Simulation summary

VASP (PBEsol, Makov-Payne) run on three-coordinate oxygen vacancy neighboring titanium and scandium in HfO2 at a relative chemical potential Δμ(O) of −4.15 eV (remark: Fermi level 2 eV below the conduction edge) finished: defect formation energy = 0.909 eV